According to LC-ωPBE-D3(BJ)/SMD//B3LYP-D4 with no outer waters, the aqueous conversion of [Al(C3H5O3)(H2O)4]²⁺ (octahedral, singlet, ligand bound by 1 alcohol OH and 1 carboxyl O, protonated at coordinated alcohol O) to [Al(C3H5O3)(H2O)5]²⁺ (octahedral, singlet, ligand bound by 1 carboxyl O, protonated at alcohol O) (balanced by liquid water; ligand, in any protonation state: L-lactate) (remark: not checked against measurements) has a standard Gibbs free energy change at 25 °C of 25.3 kJ/mol. According to LC-ωPBE-D3(BJ)/SMD//B3LYP-D4 with no outer waters, the aqueous conversion of [MoO2(C2H4NO2)(OH)(H2O)] (distorted octahedral, singlet, ligand bound by 1 amine N and 1 carboxyl O) to [MoO3(C2H5NO2)] (tetrahedral, singlet, ligand bound by 1 carboxyl O, protonated at amine N) (balanced by liquid water; ligand, in any protonation state: glycinate) (remark: not checked against measurements) has a standard Gibbs free energy change at 25 °C of 3.5 kJ/mol.